First-principles data

crystal & symmetry & case & method & remark & result \\
\hline
CaCdSn & P$\bar{6}$2m, no. 189 & r2SCAN structure & r2SCAN with spin–orbit coupling + Boltzmann transport with a constant mean free path & not checked against measurements & transverse orbital magnetoresistance Δρ/ρ (averaged over three axes, with field times mean free path at 100 T nm) 3.4 %; transverse orbital magnetoresistance Δρ/ρ (averaged over three axes, with field times mean free path at 1000 T nm) 120 %; longitudinal orbital magnetoresistance Δρ/ρ (averaged over three axes, with field times mean free path at 100 T nm) 1.2 %; longitudinal orbital magnetoresistance Δρ/ρ (averaged over three axes, with field times mean free path at 1000 T nm) 21 % \\
two-atom system of uncharged Ni and Tl in free space & - & lowest electronic state found, head-on collision, by centre-of-mass energy & scalar-relativistic MP2 & not checked against measurements; lacks spin-orbit coupling, which matters here & distance of closest approach (at 30 eV) 1.393 Å; distance of closest approach (at 100 eV) 1.138 Å \\
Ce-doped polar orthorhombic HfO$_{2}$ (Pca2₁) with Ce on 6.25% of cation sites & - & (001) film at -1% biaxial strain, one quasi-random Hf30Ce2O64 cell, single domain, axis 1 the long one and 3 along the polarization as counted from fluorite & DFT (r2SCAN) & not checked against measurements & piezoelectric constant d33,f of a clamped film (along its normal) -2.52 pm/V \\
Cl substituting for Co at the coincidence interface between O-terminated α-quartz SiO$_{2}$(0001) and B20 CoSi(001) & - & one solute atom per 1.54 nm², matched at 8:7 surface cells, rotated by 0°, SiO2 strained by 2.9% and 1.8% & DFT (PBEsol) & not checked against measurements; an idealized interface, with no sites tried inside the SiO2; the partner has distorted; the host has moments that may be an artifact; the interface was relaxed in a higher electronic state; the solute relaxes over 1 Å off that site & segregation energy from a substitutional site in bulk CoSi (negative if bound) (most stable site) -6.79 eV \\
α-Al2O3 & R-3c & interstitial Ru, in the lowest form on its migration path & DFT (PBEsol) & not checked against measurements & relaxation volume (charge +2, Fermi level at the valence band top) 15.4 Å³; relaxation volume (charge +2, Fermi level at the conduction band bottom) 31.8 Å³ \\
gas-phase reaction Sc(OEt)3 → Sc(OH)(OEt)2 + C2H4 & - & - & transition-state theory on PBE0-D3(BJ) & not checked against measurements & log10 of the high-pressure rate constant in s⁻¹ (200 °C) -17.2; log10 of the high-pressure rate constant in s⁻¹ (300 °C) -11.8; log10 of the high-pressure rate constant in s⁻¹ (400 °C) -8.1 \\
Pca2_1 ZrO$_{2}$ (001) slab in vacuum (6 cation layers) & - & polar axis c, with 4 H2O taken up on each face per 27 Å² cell, faces named by its polarization as cut & LDA on r2SCAN+rVV10 geometries & not checked against measurements; the film left that phase as it relaxed, and what it became depends on the search & excess energy per surface area (mean of both faces, relative to the crystal and free H2O at 0 K) -1.818 J/m²; energy relative to the bulk monoclinic (P21/c) phase and free H2O at 0 K -464.7 meV per cation \\
hydroxylated α-cristobalite SiO$_{2}$(101) (4.9 single silanols/nm²) & - & reaction O-H* + Ru(EtCp)2 → O-Ru(EtCp)* + EtCpH (Ru(EtCp)2 = bis(ethylcyclopentadienyl)ruthenium) at a full inhibitor layer of (dimethylamino)trimethylsilane (bound by SiMe3(NMe2) + H* → SiC3H9* + C2H7N; 2.5 per nm²), less one molecule per cell,, 1.63 nm² cell & r2SCAN+rVV10 & not checked against measurements & reaction energy (from the separated reactants to the adsorbed products) 0.66 eV \\
layer of (001)-oriented m-HfO$_{2}$ with an amorphous SiO$_{2}$ underlayer & - & Hf atom (bonded to 6 O at 1.95 to 2.27 Å; 2.3 Å from the defect's centre; 1.4 Å into the monoclinic HfO2 from the interface) at an O vacancy (charge +2; 1.5 Å into the monoclinic HfO2 from the interface) in a stack & hybrid DFT (HSE06) & one small model of the interface & intrinsic-atomic-orbital (IAO) charge of Hf (ground state) 1.62 e \\
rutile tin(IV) oxide & P4$_{2}$/mnm, no. 136 & H interstitial, charge +1, Cs symmetry, local vibrational mode: the 2nd highest of 3, a bend or wag of H across its bond to O & DFT (r2SCAN) & - & isotope shift of the harmonic wavenumber (D in place of the defect's H) -319.8 cm-1; harmonic H/D wavenumber ratio (D in place of the defect's H) 1.376; isotope shift of the harmonic wavenumber (¹⁸O in place of ¹⁶O at an O 0.99 Å from the defect's H) -1.9 cm-1 \\
the gas-phase ion-pair formation e⁻ + SnH3(SH) → SnH3⁺ + SH⁻ + e⁻ & - & - & PBE0-D3(BJ)//ωB97X-D3(BJ) & not checked against measurements & thermochemical threshold energy at 0 K 8.51 eV \\
iridium & Fm$\bar{3}$m, no. 225 & unsupported 1.78-nm-thick nanosheet with (111) faces, made, 8 atomic layers, with 7.8 N atoms/nm² adsorbed in an ordered layer on the top face, 300 K, current along [10-1] & RPBE on rescaled r2SCAN geometries & not checked against measurements & ballistic conductance per width (Fermi level shifted by -0.2 eV) 33.9 G₀/nm; ballistic conductance per width (Fermi level shifted by -0.1 eV) 34.2 G₀/nm; ballistic conductance per width (Fermi level shifted by +0.1 eV) 33.2 G₀/nm; ballistic conductance per width (Fermi level shifted by +0.2 eV) 32.9 G₀/nm \\
AlH2(acac) adsorbed on Al-terminated RuAl(100) & - & acac: acetylacetonate & detailed balance with unit sticking on RPBE//rev-vdW-DF2 & the same calculation in rev-vdW-DF2 missed its lab check on binding energies & log10 of the desorption rate constant in s⁻¹ (200 °C) 5.5; log10 of the desorption rate constant in s⁻¹ (300 °C) 8.1; log10 of the desorption rate constant in s⁻¹ (400 °C) 10.0 \\
monoclinic hafnium(IV) oxide & P2$_{1}$/c, no. 14 & pair made of a Ti-for-Hf substitution and a vacant O site, charge +1, spin 1/2, on the O site with 3 Hf at a mean 2.08 Å, about C1 symmetry & PBEsol on HSE06 geometries & - & net spin on all the Hf atoms 0.10 electrons; net spin on all the O atoms 0.16 electrons; net spin on all the Ti atoms 0.75 electrons \\
BHFCl⁺ → H⁺ + BFCl in the gas phase & - & - & ωB97M-V//ωB97X-D3(BJ) & not checked against measurements & dissociation energy at 0 K 6.11 eV \\
amorphous multicomponent oxide with In, Ga and Zn cations in a mole ratio of 5:1:6 & - & In atom (bonded to 5 O; 3.91 Å from the defect) at an O vacancy holding one H (charge +1; as H on metal; the missing O was bonded to 2 In and 2 Zn; nearest metals Zn at 2.2 Å, In at 2.2 Å, Zn at 2.6 Å, Zn at 2.6 Å and In at 2.7 Å) & LAK on r2SCAN geometries & such values missed their lab check, which had only other elements; a learned potential made the glass & quadrupole coupling C_Q of ¹¹⁵In 193 MHz \\